{"compound": "chalcopyrite ZnSiSb2", "method": "r²SCAN+rVV10 shifted to the HSE06 gap", "theoretical blueshift of the absorption onset from the bandgap [eV]": 0.33, "absorption threshold for vertical transitions at α = 10 μm⁻¹ [eV]": 2.04, "coefficient of direct absorption for 589 nm light [per μm]": 18, "η_max of an ideal 0.5 μm thick solar cell (direct transitions only) [%]": 22.9}
{"compound": "Eu2BiInO7", "space_group": "Imma", "method": "r²SCAN shifted to the HSE06 gap", "theoretical blueshift of the absorption onset from the bandgap [eV]": 0.20, "absorption threshold for vertical transitions at α = 10 μm⁻¹ [eV]": 2.74, "coefficient of direct absorption for 589 nm light [per μm]": 0.00, "η_max of an ideal 0.5 μm thick solar cell (direct transitions only) [%]": 13.2}